Calculated properties

At the r2SCAN with HSE06 band edges level, crystalline HfMo on amorphous Al2O3 (remark: a learned potential made the glass; doubtful) shows a φ_Bp of 4.537 eV.